formula & case & method & remark & result \\
\hline
Si (Fd-3m) doped with 1.85 at.% substitutional In (9.2×10²⁰ cm⁻³) & neutral dopants in a periodic supercell, undoped r2SCAN lattice parameters, without SOC & TASK on r2SCAN geometries & not checked against measurements & shift of the valence band edge on doping (aligned at the host's cores) 0.315 eV; spectral weight kept by the valence band edge 74 %; share of the valence band edge on In 12 %; shift of the conduction band edge on doping (aligned at the host's cores) 0.061 eV; spectral weight kept by the conduction band edge 97 %; share of the conduction band edge on In 1.7 % \\
Zn-site-doped InGaZnO4 (R3m, Be/(Be + Zn) = 6.25 at.%, N_Be = 7.7×10²⁰ cm⁻³) & crystalline, Ga and Zn in distinct layers, ordered neutral dopants, lattice constants fixed at pristine r2SCAN values, SOC neglected & TASK on r2SCAN geometries & not checked against measurements & shift of the valence band edge on doping (aligned at the host's cores) -0.034 eV; spectral weight kept by the valence band edge 89 %; share of the valence band edge on Be 0.1 %; shift of the conduction band edge on doping (aligned at the host's cores) 0.001 eV; spectral weight kept by the conduction band edge 100 %; share of the conduction band edge on Be 0.3 % \\
cubic SiC (3C, F-43m) with 6.25% of the silicon atoms replaced by arsenic (3.0×10²¹ cm⁻³) & neutral dopants in a periodic supercell, undoped r2SCAN lattice parameters, without SOC & LAK on r2SCAN geometries & not checked against measurements & shift of the valence band edge on doping (aligned at the host's cores) -0.103 eV; spectral weight kept by the valence band edge 99 %; share of the valence band edge on As 1.3 %; shift of the conduction band edge on doping (aligned at the host's cores) -0.166 eV; spectral weight kept by the conduction band edge 99 %; share of the conduction band edge on As 6.9 % \\
ZnO:I (P63mc, [I] = 2.6×10²¹ cm⁻³, 6.25% of O sites) & neutral dopants in a periodic supercell, undoped r2SCAN lattice parameters, without SOC & TASK on r2SCAN geometries & not checked against measurements & shift of the valence band edge on doping (aligned at the host's cores) 0.119 eV; spectral weight kept by the valence band edge 65 %; share of the valence band edge on I 15 %; shift of the conduction band edge on doping (aligned at the host's cores) -0.190 eV; spectral weight kept by the conduction band edge 82 %; share of the conduction band edge on I 1.5 % \\